HSE06 on r2SCAN geometries run on amorphous In-Ga-Zn oxide (In:Ga:Zn = 2:3:1), O atom (bonded to 2 In and 1 Ga; to 3 In and 1 Ga without the defect; 2.91 Å from the defect) at interstitial H (charge +1; as a hydroxyl; nearest metals Ga at 2.6 Å, Zn at 2.6 Å, In at 2.7 Å, In at 2.7 Å and In at 2.7 Å) (remark: such values missed their lab check; a learned potential made the glass; the structure isn't a minimum in HSE06; includes a lasting rearrangement of the glass) finished: nuclear quadrupole coupling constant C_Q of ¹⁷O = 3.68 MHz
r2SCAN+rVV10 run on hydroxylated m-HfO₂(1̄11) slab carrying 2.3 terminal OH and 2.3 bridging OH groups per square nanometre, reaction O-H* + NbF5 → O-NbF4* + HF (first ligand exchange), calculated in a cell of 1.31 square nanometers finished: equilibrium length of the product's newly created Nb-O bond = 1.80 Å